Computed values

When a sheet of ErSeI [Pmmn] (1 layer) is calculated with r2SCAN+D3(BJ) (remark: not the ground state), the net magnetic moment μ is 1.0 μ_B/atom.
We ran MS-PBEl on VAsTe [#71] and found that its net magnetic moment μ is 0.3 μ_B/atom.
When the (110) surface of TaNb2Mn3 [P4/mmm] (4.3 Å film) is calculated with r2SCAN, the net magnetic moment μ is 0.8 μ_B/atom.
We ran r2SCAN on the (100) surface of β-BiFeO3 [Pnma] (8.3 Å film) (remark: not the ground state) and found that its net magnetic moment μ is 1.0 μ_B/atom.
We ran r2SCAN on the (100) face of CaCo2As2 [#129] (8.1 Å thick film) and found that its net magnetic moment μ is 0.3 μ_B/atom.
As measured, Fe3Al (Fm-3m) has a saturation moment per atom of 1.3 μB. We ran r2SCAN on L12 triiron aluminide and found that its net magnetic moment μ is 1.8 μ_B/atom.
We ran PBEsol on the (100) face of Mn3B4 [#71] (4.4 Å thick film) (remark: doubtful) and found that its net magnetic moment μ is 0.8 μ_B/atom.
We ran PBEsol on the (100) surface of Ti2Co3Al [Cmmm] (8.2 Å film) and found that its net magnetic moment μ is 0.0 μ_B/atom.
We ran PBEsol on Fe2PdMn2Co4 [C2/m] (remark: doubtful) and found that its net magnetic moment μ is 0.5 μ_B/atom.
We ran PBEsol on Fe2PtPd [#123] and found that its net magnetic moment μ is 1.6 μ_B/atom.
When the (110) face of MnPd4 [#87] (8.6 Å thick film) is calculated with N12 (remark: not the ground state), the net magnetic moment μ is 1.0 μ_B/atom.
We ran optPBE-vdW on a slab cut parallel to the (010) plane of Hf3Ti2In (~13 Å slab cut parallel to {110} of the tetragonal parent structure, with Zr occupying the outermost Ti sites) and found that its net magnetic moment μ is 0.1 μ_B/atom.
When the (111) face of Cu3Au-type PtNi3 (8.3 Å thick film) is calculated with r2SCAN (remark: doubtful), the net magnetic moment μ is 0.7 μ_B/atom.
When HfZrVS6 [#8] is calculated with r2SCAN+D3(BJ), the net magnetic moment μ is 0.1 μ_B/atom.
When a two-dimensional (2D) nanosheet of YFeF6 [#12] (number of layers: 2) is calculated with LDA, the net magnetic moment μ is 0.6 μ_B/atom.
When Ba2ScTiO6 [#225] is calculated with vdW-DF-cx, the net magnetic moment μ is 0.0 μ_B/atom.